Computed values

Formula	Space group	Case	Functional	Remark	p-orbital spin population in the atom's PAW sphere [electrons]
α-quartz SiO2	P3_221	F_O-B_Si, charge -1, spin 1/2, about C1 symmetry, nucleus: O with 2 Si at 1.60 to 1.65 Å, 1.65 Å from the atom with the most spin, the higher in isotropic coupling's size of 2 such	HSE06	this charge is never the stable one	0.023
beta-Si3N4	-	H_i-P_Si, charge +1, spin 1/2, about C1 symmetry, nucleus: N with 3 Si at 1.73 to 1.75 Å, 2.41 Å from the atom with the most spin	HSE06	this charge is never the stable one	0.033
HfZrO4	Pc	interstitial O, polar orthorhombic phase, Hf and Zr in alternate (001) planes, charge -1, spin 1/2, about C1 symmetry, nucleus: O with 1 O at 2.00 Å, 2 Hf at 2.07 to 2.44 Å and 2 Zr at 2.11 to 2.87 Å, part of the defect and with the most spin	HSE06	this charge is never the stable one	0.473
monoclinic HfO2	P21/c	Al on Hf's site next to a vacancy of O, charge +2, spin 1/2, on the O site with 3 Hf at a mean 2.08 Å, about C1 symmetry, nucleus: O with 3 Hf at 2.06 to 2.15 Å, 2.73 Å from the atom with the most spin	HSE06	-	0.019